Compound; Space group; Method; Result
MgRh6Si4; No. 187; r2SCAN meta-GGA; "d_NN(Rh–Si) 2.37 Å; d_NN(Mg–Rh) 2.96 Å"
Pd8Au; No. 139; r2SCAN meta-GGA; "smallest palladium–palladium separation d_min 2.76 Å; d_NN(Pd–Au) 2.80 Å"